Computed values

Crystal, Space group, System, Functional, Computed band gap [eV], experimental value
ScInGa2O6, P-3m1, -, HSEsol, 3.72, -
Cd3ZnS4, "P-43m, no. 215", 3 GPa, r2SCAN meta-GGA, 1.83, -
SnCSi2O8, "C2, no. 5", -, DFT-LDA, 2.79, -
Ca2BiNbO6, Pmm2, -, HSE06@PBE, 2.59, -
Ta3NbCr2N6, "Pm, no. 6", spin-restricted, DFT (PBE), 0.00, -
Co2SiGe, "Pmc2_1, no. 26", -, DFT (PBE), 0.00, -
alpha-germanium nitride, -, +2% biaxial (0001) strain at constant perpendicular cell length, HSE06@PBE, 3.14, -
hexagonal close-packed silver, -, biaxially strained by -3% in the (0001) plane, DFT (PBE), 0.00, "unstrained Ag (Fm-3m): band gap 0 eV (a metal, no gap)"